Calculated properties

- amorphous HfO$_2$ slab terminated by 6.7 F per nm², reaction F* + aniline → NHPh* + HF, 1.19 nm² cell, gas at 10 Pa: transition-state theory on HSE06-D3(BJ)//r2SCAN+rVV10 (remark: not checked against measurements; one patch of a glass that a learned potential made; the slab has a lower form) E$_A$ (Arrhenius) for volatile product desorption at 250 °C 1.00 eV, log10(k$_{des}$/s⁻¹) of the gaseous product at 250 °C 6.3
- a-SiO$_2$ (4.1 OH/nm²), reaction O-H* + Ru(EtCp)2 → O-Ru(EtCp)* + EtCpH (Ru(EtCp)2 = bis(ethylcyclopentadienyl)ruthenium) at a full inhibitor layer of butyl(dimethylamino)dimethylsilane (bound by SiMe2(nBu)(NMe2) + H* → SiC6H15* + C2H7N; 2.1 per nm²), 1.45 nm² cell, gas at 10 Pa: transition-state theory on ωB97M-V//r2SCAN+rVV10 (remark: not checked against measurements; one patch of a glass that a learned potential made; the separated products may be too high; the slab has a lower form; with estimated vibrations) E$_A$ (Arrhenius) for volatile product desorption at 250 °C 0.78 eV, log10(k$_{des}$/s⁻¹) of the gaseous product at 250 °C 10.2
- a-TiO$_2$ (4.1 OH/nm²), reaction O-H* + Mo(NMe2)4 → O-Mo(NMe2)3* + HNMe2 (Mo(NMe2)4 = tetrakis(dimethylamido)molybdenum), 1.46 nm² cell, gas at 10 Pa: transition-state theory on rev-vdW-DF2//r2SCAN+rVV10 (remark: not checked against measurements; one patch of a glass that a learned potential made) E$_A$ (Arrhenius) for volatile product desorption at 250 °C 0.69 eV, log10(k$_{des}$/s⁻¹) of the gaseous product at 250 °C 11.8
- a-Al$_2$O$_3$ (7.2 OH/nm²), reaction [C6H6N]* + Mo(C6H6)2 → [C6H6N]Mo(C6H6)* + C6H6 at a full inhibitor layer of aniline (bound by aniline + OH* → C6H6N* + H2O; 4.5 per nm²), 1.11 nm² cell, gas at 10 Pa: transition-state theory on rev-vdW-DF2//r2SCAN+rVV10 (remark: not checked against measurements; one patch of a glass that a learned potential made; the slab has a lower form; with estimated vibrations) E$_A$ (Arrhenius) for volatile product desorption at 250 °C 0.22 eV, log10(k$_{des}$/s⁻¹) of the gaseous product at 250 °C 13.0